Simulation summary

[DFT-PBE] ClCuHgSe in Pbam, no. 55: net magnetic moment μ = 0.00 μB/atom